Compound, Space group, Theory, Result
CsAg2I2Br, Cmcm, r2SCAN meta-GGA, energy of formation -0.98 eV/atom
aluminum telluride (Al2Te3), "I41md, no. 109", TPSS, onset of strong absorption (10 per μm) 2.978 eV; reflectance at 589 nm 24.52 %; refractive index at 589 nm 2.962; extinction coefficient at 589 nm 0.012; refractive index at 193 nm 1.428; extinction coefficient at 193 nm 2.193
Hf2CoNi, "Amm2, no. 38", HSE06 hybrid DFT, computed band gap 0.00 eV
VCrGaC, "P-3m1, no. 164", MS-B86bl, computed band gap 0.00 eV